Task: estimate the LDA on r2SCAN+rVV10 geometries result for (0001)-oriented wurtzite Al<sub>0.86</sub>B<sub>0.14</sub>N between short-circuited titanium-terminated TiN(111) electrodes (t = 8 cation layers, cation-ordered alloy (minority species in zigzag chains), TiN (B1) strained to lattice-match the film, monodomain state) (remark: the same calculation in HSE06 missed its lab check; an interface reacted).
Answer: electron barrier (interface that the polarization points away from) 1.64 eV, electron barrier (interface that the polarization points toward) 2.02 eV, hole barrier (interface that the polarization points away from) 2.90 eV and hole barrier (interface that the polarization points toward) 2.53 eV

Q: What does PBEsol on r2SCAN+rVV10 geometries give for a ferroelectric Pca2_1 HfO<sub>2</sub>(001) film sandwiched between Ti-terminated TiN(111) electrodes under short-circuit conditions (8 cation planes thick, rock-salt TiN strained to fit the film, abrupt single-domain model, polarization counted from cubic fluorite, with 1/2 O removed and 1/2 N added for each outermost cation at its top interface, polarized away from the top interface) (remark: the same calculation in HSE06 missed its lab check)?
A: The electron barrier (interface that the polarization points away from) is 1.35 eV, the electron barrier (interface that the polarization points toward) is 1.11 eV, the hole barrier (interface that the polarization points away from) is 3.03 eV and the hole barrier (interface that the polarization points toward) is 3.27 eV.